{"compound": "MoS2 monolayer in which one upper S atom in 16 is vacant", "system": "etch step COF2(g) → COF (near the surface, with no covalent bond to it) + F (on 3 Mo) (COF2 breaking its C-F bond), 1.40 nm² supercell", "method": "r²SCAN+rVV10", "remark": "charges from the smooth valence density", "atoms-in-molecules charge on the reacting molybdenum atom in the transition structure [e]": 1.25, "atoms-in-molecules charge on the reacting sulfur atom in the transition structure [e]": -0.66, "atoms-in-molecules charge on the reacting carbon atom in the transition structure [e]": 1.96, "atoms-in-molecules charge on the reacting fluorine atom in the transition structure [e]": -0.64}